First-principles data

Ar_i in rutile MgF2 [P4_2/mnm] was studied in DFT (r2SCAN) (remark: this charge state isn't settled), where its nearest-neighbour distance d_NN of Ar (neighbour: F), charge +2 equals 2.16 Å.